First-principles data

ωB97M-V/SMD//B3LYP-D4 run on hydrolysis of the Si–N bond in the silicon nitride cluster model SiF3-N(SiH3)2 by water in aqueous solution, no further explicit waters, etchant at 1 mol/L, associative path (remark: this method missed its lab check; the change with temperature is unreliable; ωB97M-V's Si-N barriers are far below those from measured etch rates) finished: Gibbs free energy of activation ΔG‡ at 80 °C for the greatest climb from the reactants or any previously reached minimum = 119.7 kJ mol⁻¹, log10 k (Eyring, per bond, k in s⁻¹, 80 °C, pure water) = -4.8, Gibbs free energy of activation ΔG‡ at 160 °C for the greatest climb from the reactants or any previously reached minimum = 128.0 kJ mol⁻¹, log10 k (Eyring, per bond, k in s⁻¹, 160 °C, pure water) = -2.5
ωB97M-V/SMD//B3LYP-D4 run on hydrolytic cleavage of the silicon–oxygen bond of the SiO2 model compound Si(OH)F2-OSiH3 by H3O⁺ in aqueous acid, 4 further explicit waters, etchant at 1 mol/L, associative path (remark: this method missed its lab check; the change with temperature is unreliable; probably too high, as the hydronium must stay beside the bond) finished: Gibbs free energy of activation ΔG‡ at 80 °C for the greatest climb from the reactants or any previously reached minimum = 72.6 kJ mol⁻¹, log10 of the Eyring rate constant per bond (s⁻¹) at 80 °C and 1 M etchant = 2.1, Gibbs free energy of activation ΔG‡ at 160 °C for the greatest climb from the reactants or any previously reached minimum = 88.6 kJ mol⁻¹, log10 of the Eyring rate constant per bond (s⁻¹) at 160 °C and 1 M etchant = 2.3
ωB97M-V/SMD//B3LYP-D4 run on Si-Si bond-breaking attack of OH⁻(aq) on the Si(OH)3-SiH2SiH3 cluster model of silicon, 3 further explicit waters, etchant at 1 mol/L, associative path (remark: this method missed its lab check; the change with temperature is unreliable) finished: Gibbs free energy of activation ΔG‡ at 80 °C for the greatest climb from the reactants or any previously reached minimum = 47.6 kJ mol⁻¹, log10 of the Eyring rate constant per bond (s⁻¹) at 80 °C and 1 M etchant = 5.8
ωB97M-V/SMD//B3LYP-D4 run on aqueous silicon–hydrogen bond oxidation in the SiH(GeH3)2–H cluster model of SiGe with ClO⁻ as the oxidizing agent, 3 further explicit waters, etchant at 1 mol/L, multistep oxidation (remark: this method missed its lab check; the change with temperature is unreliable; only the oxidant's O transfer was searched, and its Cl transfer may be much faster) finished: Gibbs free energy of activation ΔG‡ at 80 °C for the greatest climb from the reactants or any previously reached minimum = 110.4 kJ mol⁻¹, log10 of the Eyring rate constant per bond (s⁻¹) at 80 °C and 1 M etchant = -3.5
ωB97M-V/SMD//B3LYP-D4 run on aqueous cleavage of the Ge-F bond of Ge(OH)3-F by F⁻, 3 further explicit waters, etchant at 1 mol/L, associative path (remark: this method missed its lab check; the change with temperature is unreliable) finished: Gibbs free energy of activation ΔG‡ at 80 °C for the greatest climb from the reactants or any previously reached minimum = 37.3 kJ mol⁻¹, log10 of the Eyring rate constant per bond (s⁻¹) at 80 °C and 1 M etchant = 7.3
ωB97M-V/SMD//B3LYP-D4 run on the aqueous cleavage of the Ge-O bond of Ge(OH)3-OGe(OH)3 (a cluster model of GeO2) by HF, 2 further explicit waters, etchant at 1 mol/L, associative path (remark: this method missed its lab check; the change with temperature is unreliable) finished: Gibbs free energy of activation ΔG‡ at 80 °C for the greatest climb from the reactants or any previously reached minimum = 52.5 kJ mol⁻¹, log10 of the Eyring rate constant per bond (s⁻¹) at 80 °C and 1 M etchant = 5.1
ωB97M-V/SMD//B3LYP-D4 run on NH3-assisted Ge-Si hydrolysis step in aqueous etching of SiGe (modeled by the GeH(SiH3)(OH)-SiH3 cluster), 3 further explicit waters, etchant at 1 mol/L, associative path (remark: this method missed its lab check; the change with temperature is unreliable; ωB97M-V's barriers for Ge and SiGe are far above those from measured etch rates) finished: Gibbs free energy of activation ΔG‡ at 80 °C for the greatest climb from the reactants or any previously reached minimum = 135.5 kJ mol⁻¹, log10 of the Eyring rate constant per bond (s⁻¹) at 80 °C and 1 M etchant = -7.2
ωB97M-V/SMD//B3LYP-D4 run on neutral aqueous hydrolysis of GaCl2(H2O)–OGa(OH)2(H2O) (a cluster mimicking Ga2O3) at the Ga–O bond, 3 further explicit waters, in pure water, hydrolysis (remark: this method missed its lab check; the change with temperature is unreliable; the metal has fewer neighbors than in many solids, so may react far more easily than its film; the metal may hold too few waters; ωB97M-V's barriers on metals are below measured ones; forms with a further bridge, which can be much lower, were left out) finished: Gibbs free energy of activation ΔG‡ at 80 °C for the greatest climb from the reactants or any previously reached minimum = 36.0 kJ mol⁻¹, log10 k (Eyring, per bond, k in s⁻¹, 80 °C, pure water) = 7.5, Gibbs free energy of activation ΔG‡ at 160 °C for the greatest climb from the reactants or any previously reached minimum = 52.5 kJ mol⁻¹, log10 k (Eyring, per bond, k in s⁻¹, 160 °C, pure water) = 6.6
ωB97M-V/SMD//B3LYP-D4 run on the aqueous cleavage of the Si-C bond of SiF3-C6H5 (a cluster model of a low-k film, as made or after a plasma) by acid hydrolysis with H3O⁺, 3 further explicit waters, etchant at 1 mol/L, associative path (remark: this method missed its lab check; the change with temperature is unreliable; probably too high, as the hydronium must stay beside the bond) finished: Gibbs free energy of activation ΔG‡ at 80 °C for the greatest climb from the reactants or any previously reached minimum = 159.9 kJ mol⁻¹, log10 of the Eyring rate constant per bond (s⁻¹) at 80 °C and 1 M etchant = -10.8, Gibbs free energy of activation ΔG‡ at 160 °C for the greatest climb from the reactants or any previously reached minimum = 177.1 kJ mol⁻¹, log10 of the Eyring rate constant per bond (s⁻¹) at 160 °C and 1 M etchant = -8.4
ωB97M-V/SMD//B3LYP-D4 run on HF attack on an AlCl2(H2O)-NH2 cluster representing AlN with Al–N bond rupture in aqueous medium, 3 further explicit waters, etchant at 1 mol/L, a path on which the metal first binds the new group (remark: this method missed its lab check; the change with temperature is unreliable; the metal has fewer neighbors than in many solids, so may react far more easily than its film; the metal may hold too few waters; ωB97M-V's barriers on metals are below measured ones) finished: Gibbs free energy of activation ΔG‡ at 80 °C for the greatest climb from the reactants or any previously reached minimum = 57.5 kJ mol⁻¹, log10 of the Eyring rate constant per bond (s⁻¹) at 80 °C and 1 M etchant = 4.4
ωB97M-V/SMD//B3LYP-D4 run on the aqueous cleavage of the Zr-N bond of ZrF3-NHZr(OH)3 (a cluster model of the oxidised surface of a nitride of Zr) by OH⁻, 3 further explicit waters, etchant at 1 mol/L, hydrolysis (remark: this method missed its lab check; the change with temperature is unreliable; the metal has fewer neighbors than in many solids, so may react far more easily than its film; the metal may hold too few waters; ωB97M-V's barriers on metals are below measured ones; forms with a further bridge, which can be much lower, were left out) finished: Gibbs free energy of activation ΔG‡ at 80 °C for the greatest climb from the reactants or any previously reached minimum = 83.3 kJ mol⁻¹, log10 of the Eyring rate constant per bond (s⁻¹) at 80 °C and 1 M etchant = 0.5
ωB97M-V/SMD//B3LYP-D4 run on H3PO4 attack on a Zn(OH)(H2O)2-SH cluster representing ZnS with Zn–S bond rupture in aqueous medium, 3 further explicit waters, etchant at 1 mol/L, a path on which the metal first binds the new group (remark: this method missed its lab check; the change with temperature is unreliable; the metal has fewer neighbors than in many solids, so may react far more easily than its film; the metal may hold too few waters; ωB97M-V's barriers on metals are below measured ones) finished: Gibbs free energy of activation ΔG‡ at 80 °C for the greatest climb from the reactants or any previously reached minimum = 55.9 kJ mol⁻¹, log10 of the Eyring rate constant per bond (s⁻¹) at 80 °C and 1 M etchant = 4.6, Gibbs free energy of activation ΔG‡ at 160 °C for the greatest climb from the reactants or any previously reached minimum = 56.7 kJ mol⁻¹, log10 of the Eyring rate constant per bond (s⁻¹) at 160 °C and 1 M etchant = 6.1
ωB97M-V/SMD//B3LYP-D4 run on the aqueous cleavage of the Ge-Si bond of Ge(OH)3-SiH3 (a cluster model of SiGe) by NH2O⁻, 3 further explicit waters, etchant at 1 mol/L, associative path (remark: this method missed its lab check; the change with temperature is unreliable; B3LYP-D4 and ωB97M-V disagree, so the saddle may be misplaced; ωB97M-V's barriers for Ge and SiGe are far above those from measured etch rates) finished: Gibbs free energy of activation ΔG‡ at 80 °C for the greatest climb from the reactants or any previously reached minimum = 100.7 kJ mol⁻¹, log10 of the Eyring rate constant per bond (s⁻¹) at 80 °C and 1 M etchant = -2.0
ωB97M-V/SMD//B3LYP-D4 run on the aqueous cleavage of the Si-O bond of Si(OH)-O at a corner of the cube Si8O12, whose other corners bear H (a cluster model of SiO2) by HF2⁻, 3 further explicit waters, etchant at 1 mol/L, associative path (remark: this method missed its lab check; the change with temperature is unreliable) finished: Gibbs free energy of activation ΔG‡ at 80 °C for the greatest climb from the reactants or any previously reached minimum = 63.2 kJ mol⁻¹, log10 of the Eyring rate constant per bond (s⁻¹) at 80 °C and 1 M etchant = 3.5
ωB97M-V/SMD//B3LYP-D4 run on aqueous reaction of the OH⁻ ion with HfF3-NH2 (a model cluster for the oxidised surface of hafnium nitride) that breaks the Hf–N bond, 3 further explicit waters, etchant at 1 mol/L, hydrolysis (remark: this method missed its lab check; the change with temperature is unreliable; the metal has fewer neighbors than in many solids, so may react far more easily than its film; the metal may hold too few waters; ωB97M-V's barriers on metals are below measured ones) finished: Gibbs free energy of activation ΔG‡ at 80 °C for the greatest climb from the reactants or any previously reached minimum = 50.8 kJ mol⁻¹, log10 of the Eyring rate constant per bond (s⁻¹) at 80 °C and 1 M etchant = 5.4
ωB97M-V/SMD//B3LYP-D4 run on aqueous reaction of HF with HfF3-NHHf(OH)3 (a model cluster for the oxidised surface of hafnium nitride) that breaks the Hf–N bond, 3 further explicit waters, etchant at 1 mol/L, a path on which the metal first binds the new group (remark: this method missed its lab check; the change with temperature is unreliable; the metal has fewer neighbors than in many solids, so may react far more easily than its film; the metal may hold too few waters; ωB97M-V's barriers on metals are below measured ones; forms with a further bridge, which can be much lower, were left out) finished: Gibbs free energy of activation ΔG‡ at 80 °C for the greatest climb from the reactants or any previously reached minimum = 70.2 kJ mol⁻¹, log10 of the Eyring rate constant per bond (s⁻¹) at 80 °C and 1 M etchant = 2.5
ωB97M-V/SMD//B3LYP-D4 run on the aqueous cleavage of the Si-Cl bond of Si(SiH3)3-Cl (a cluster model of silicon after a halogen's etch) by NH3, 3 further explicit waters, etchant at 1 mol/L, associative path (remark: this method missed its lab check; the change with temperature is unreliable; rough, as its top isn't a saddle) finished: Gibbs free energy of activation ΔG‡ at 80 °C for the greatest climb from the reactants or any previously reached minimum = 50.5 kJ mol⁻¹, log10 of the Eyring rate constant per bond (s⁻¹) at 80 °C and 1 M etchant = 5.4
ωB97M-V/SMD//B3LYP-D4 run on the aqueous oxidation of the Si-Si bond of SiHF-Si on an edge of a ten-atom cage cut from silicon and capped with H, as on a (100) face (a cluster model of silicon) by H2O2 with NH3, 3 further explicit waters, etchant at 1 mol/L, its parts already together, multistep oxidation (remark: this method missed its lab check; the change with temperature is unreliable) finished: Gibbs free energy of activation ΔG‡ at 80 °C for the greatest climb from the reactants or any previously reached minimum = 33.5 kJ mol⁻¹, log10 of the Eyring rate constant per bond (s⁻¹) at 80 °C and 1 M preassociated etchant = 7.9
ωB97M-V/SMD//B3LYP-D4 run on H3PO4-induced Si–C bond scission in Si(OH)F2–CH3 (low-k OSG cluster model) in water, 3 further explicit waters, etchant at 1 mol/L, associative path (remark: this method missed its lab check; the change with temperature is unreliable) finished: Gibbs free energy of activation ΔG‡ at 80 °C for the greatest climb from the reactants or any previously reached minimum = 178.3 kJ mol⁻¹, log10 of the Eyring rate constant per bond (s⁻¹) at 80 °C and 1 M etchant = -13.5, Gibbs free energy of activation ΔG‡ at 160 °C for the greatest climb from the reactants or any previously reached minimum = 196.2 kJ mol⁻¹, log10 of the Eyring rate constant per bond (s⁻¹) at 160 °C and 1 M etchant = -10.7
ωB97M-V/SMD//B3LYP-D4 run on the aqueous oxidation of the Si-Si bond of SiF3-SiH2BH3⁻ (a cluster model of boron-doped silicon) by peracetic acid, 3 further explicit waters, etchant at 1 mol/L, multistep oxidation (remark: this method missed its lab check; the change with temperature is unreliable) finished: Gibbs free energy of activation ΔG‡ at 80 °C for the greatest climb from the reactants or any previously reached minimum = 82.8 kJ mol⁻¹, log10 of the Eyring rate constant per bond (s⁻¹) at 80 °C and 1 M etchant = 0.6
ωB97M-V/SMD//B3LYP-D4 run on aqueous cleavage of the Si-Si bond of SiH(OH)-SiH2 in the ring SiH(OH)(SiH2)5 (a cluster model of amorphous silicon) by water, 3 further explicit waters, in pure water, direct path with no adduct (remark: this method missed its lab check; the change with temperature is unreliable) finished: Gibbs free energy of activation ΔG‡ at 80 °C for the greatest climb from the reactants or any previously reached minimum = 98.4 kJ mol⁻¹, log10 k (Eyring, per bond, k in s⁻¹, 80 °C, pure water) = -1.7, Gibbs free energy of activation ΔG‡ at 160 °C for the greatest climb from the reactants or any previously reached minimum = 113.0 kJ mol⁻¹, log10 k (Eyring, per bond, k in s⁻¹, 160 °C, pure water) = -0.7
ωB97M-V/SMD//B3LYP-D4 run on aqueous Si-Si bond cleavage of Si(OH)F-Si by OH⁻ plus N(CH3)4⁺, ten-atom silicon cage capped with H, edge site, as on the (100) face (cluster model), 3 further explicit waters, etchant at 1 mol/L, its parts already together, associative path (remark: this method missed its lab check; the change with temperature is unreliable) finished: Gibbs free energy of activation ΔG‡ at 80 °C for the greatest climb from the reactants or any previously reached minimum = 57.3 kJ mol⁻¹, log10 of the Eyring rate constant per bond (s⁻¹) at 80 °C and 1 M preassociated etchant = 4.4
ωB97M-V/SMD//B3LYP-D4 run on breaking of the Si-N bond by F⁻(aq) in silicon nitride modeled as the cluster SiF3-NHSi(NH2)3, 3 further explicit waters, etchant at 1 mol/L, associative path (remark: this method missed its lab check; the change with temperature is unreliable; ωB97M-V's Si-N barriers are far below those from measured etch rates) finished: Gibbs free energy of activation ΔG‡ at 80 °C for the greatest climb from the reactants or any previously reached minimum = 55.2 kJ mol⁻¹, log10 of the Eyring rate constant per bond (s⁻¹) at 80 °C and 1 M etchant = 4.7
ωB97M-V/SMD//B3LYP-D4 run on Ge-H bond oxidation of GeH3-H by H2O2/HCl in water, 3 further explicit waters, etchant at 1 mol/L, its parts already together, one-step oxidation (remark: this method missed its lab check; the change with temperature is unreliable; B3LYP-D4 and ωB97M-V disagree, so the saddle may be misplaced; probably too high, as this functional overestimates saddles with a long O-O bond; ωB97M-V's barriers for Ge and SiGe are far above those from measured etch rates) finished: Gibbs free energy of activation ΔG‡ at 80 °C for the greatest climb from the reactants or any previously reached minimum = 140.0 kJ mol⁻¹, log10 of the Eyring rate constant per bond (s⁻¹) at 80 °C and 1 M preassociated etchant = -7.8